tetragonal Ba1 Ca1 Nb2 O6 (space group #123), under uniaxial strain of +2.25% in the [100] direction, other dimensions fixed / AM05 / density of states N(E) averaged over approximately EF ± 0.2 eV: 0.245 states/eV per atom
Fe3Sn (space group P63/mmc), spins alternating (0001) planes / DFT-r2SCAN / computed bandgap: 0.0 eV